| Crystal | Symmetry | Case | Functional | non-dissociative H2 adsorption energy for structures optimised and evaluated with a machine-learning interatomic potential [eV] |
|---|---|---|---|---|
| intermetallic ScNi4Zn | F-43m, no. 216 | (111) slab | PET-MAD | -0.79 |
| Ti3C2Sb | P63/mmc, no. 194 | (0001) slab | PET-MAD | -0.25 |
| Ti2SiN | P63/mmc, no. 194 | (10-10) slab | PET-MAD | -0.30 |
| MoGeAs | C2/m, no. 12 | (20-1) slab | PET-MAD | -0.22 |
| strontium copper oxide Sr5Cu2O8 | I4/mmm, no. 139 | (101) slab | PET-MAD | -0.08 |
| tantalum germanide Ta3Ge | P42/n, no. 86 | (110) slab | PET-MAD | -0.41 |
| manganese cobalt boride MnCoB3 | Cmcm, no. 63 | (131) slab | PET-MAD | -0.28 |
| zirconium iridium silicide ZrIr2Si2 | I4/mmm, no. 139 | (001) slab | PET-MAD | -0.57 |